Computed values

With r2SCAN+U with independent particles and r2SCAN+U's gap, at 589 nm, we obtain for cubic Sn4Cu3SrO12 (space group Im-3) a birefringence Δn at 589 nm for a photon energy below the direct gap of 0.000 and a refractive index at 589 nm (for photon energies below the direct gap) of 2.26.
Calculations on willemite (zinc silicate) with r2SCAN with independent particles and HSE06's gap, at 589 nm yield a birefringence Δn at 589 nm for a photon energy below the direct gap of 0.020 and a refractive index at 589 nm (for photon energies below the direct gap) of 1.69.
Calculations on wolframite-type scandium tantalate (space group P2/c) with r2SCAN with independent particles and HSE06's gap, at 589 nm yield a birefringence Δn at 589 nm for a photon energy below the direct gap of 0.087 and a refractive index at 589 nm (for photon energies below the direct gap) of 2.13.
With r2SCAN with independent particles and HSE06's gap, at 589 nm, we obtain for wurtzite gallium(III) nitride a birefringence Δn at 589 nm for a photon energy below the direct gap of 0.028 and a refractive index at 589 nm (for photon energies below the direct gap) of 2.29.
With r2SCAN with independent particles and HSE06's gap, at 589 nm, we obtain for tetragonal Nd5NaSe8 (space group I-4) (remark: 4f levels left out) a birefringence Δn at 589 nm for a photon energy below the direct gap of 0.020 and a refractive index at 589 nm (for photon energies below the direct gap) of 3.14.
With r2SCAN with independent particles and HSE06's gap, at 589 nm, we obtain for orthorhombic Pb(C3H2O2N3)Br·H2O (space group Pna21) a birefringence Δn at 589 nm for a photon energy below the direct gap of 0.115 and a refractive index at 589 nm (for photon energies below the direct gap) of 1.84.
Calculations on tetragonal tricalcium aluminate (Ca3Al2O6) (space group I4/mmm) with r2SCAN+rVV10 with independent particles and HSE06's gap, at 589 nm yield a birefringence Δn at 589 nm for a photon energy below the direct gap of 0.035 and a refractive index at 589 nm (for photon energies below the direct gap) of 1.81.
With r2SCAN with independent particles and HSE06's gap, at 589 nm, we obtain for monoclinic Mg3Sr2H10 (space group C2/m) a birefringence Δn at 589 nm for a photon energy below the direct gap of 0.018 and a refractive index at 589 nm (for photon energies below the direct gap) of 2.01.
Calculations on CaSn2O3 (space group Pnma) with r2SCAN with independent particles and HSE06's gap, at 589 nm yield a birefringence Δn at 589 nm for a photon energy below the direct gap of 0.137 and a refractive index at 589 nm (for photon energies below the direct gap) of 2.43.
With r2SCAN with independent particles and HSE06's gap, at 589 nm, we obtain for monoclinic silver bismuth tungstate (AgBiW2O8) (space group C2/m) a birefringence Δn at 589 nm for a photon energy below the direct gap of 0.124 and a refractive index at 589 nm (for photon energies below the direct gap) of 2.29.
Calculations on delafossite LaCuO2 (space group R-3m) with r2SCAN with independent particles and HSE06's gap, at 589 nm yield a birefringence Δn at 589 nm for a photon energy below the direct gap of 0.154 and a refractive index at 589 nm (for photon energies below the direct gap) of 2.12.
Calculations on trigonal Al2ScCON (space group P3m1) with r2SCAN with independent particles and HSE06's gap, at 589 nm yield a birefringence Δn at 589 nm for a photon energy below the direct gap of 0.139 and a refractive index at 589 nm (for photon energies below the direct gap) of 2.40.
Measurements on Ca3Ga2Ge3O12 (Ia-3d) find a refractive index of 1.846 (at 589 nm). With an independent-particle absorption spectrum (r2SCAN, shifted to HSE06's gap), we obtain for Ca3Ga2Ge3O12 garnet a birefringence Δn at 589 nm for a photon energy below the direct gap of 0.000, a refractive index at 589 nm (for photon energies below the direct gap) of 1.84, a calculated offset of the absorption edge above Eg of 0.14 eV, a Δn(589 nm) of 0.000 and a 589 nm refractive index of 1.84.
With r2SCAN with independent particles and HSE06's gap, at 589 nm, we obtain for orthorhombic Y2W3O12 (space group Pbcn) a birefringence Δn at 589 nm for a photon energy below the direct gap of 0.006 and a refractive index at 589 nm (for photon energies below the direct gap) of 1.72.
With r2SCAN with independent particles and HSE06's gap, at 589 nm, we obtain for wollastonite-type calcium metagermanate a birefringence Δn at 589 nm for a photon energy below the direct gap of 0.045 and a refractive index at 589 nm (for photon energies below the direct gap) of 1.70.
Calculations on orthorhombic Ba2SeO5 (space group Pnma) with r2SCAN with independent particles and HSE06's gap, at 589 nm yield a birefringence Δn at 589 nm for a photon energy below the direct gap of 0.068 and a refractive index at 589 nm (for photon energies below the direct gap) of 1.90.
With r2SCAN with independent particles and HSE06's gap, at 589 nm, we obtain for RbLaW2O8 (space group C2/m) a birefringence Δn at 589 nm for a photon energy below the direct gap of 0.025 and a refractive index at 589 nm (for photon energies below the direct gap) of 2.05.